## LaBiO2Te (space group I4mm, No. 107)
HSE06 results
calculated bandgap: 1.45 eV

## Nb5Te4 (space group I4/m, No. 87)
r2SCAN results
DOS at the Fermi level: 0.567 per eV per atom

## RbCuMnSe2 (space group I-4m2, No. 119)
r2SCAN results
atomic volume: 24.0 Å3/atom

## Zr4AlAs (space group I422)
r2SCAN results
atomic volume: 20.2 Å3/atom